We ran DFT-r2SCAN on cubic Mn<sub>2</sub>HfSn in Fm-3m, no. 225 and found that its density is 9.85 g/cm^3, its ΔE vs. competing phases is 80 meV per atom, its cohesive energy of the solid is 4.16 eV/atom and its electronic density of states at the Fermi level N(E<sub>F</sub>) is 0.72 per eV per atom. When CrTaCl7 in P42/mmc is calculated with r2SCAN+rVV10, the density is 3.29 g/cm^3, the ΔE vs. competing phases is 95 meV per atom, the cohesive energy of the solid is 3.88 eV/atom and the electronic density of states at the Fermi level N(E<sub>F</sub>) is 0.22 per eV per atom.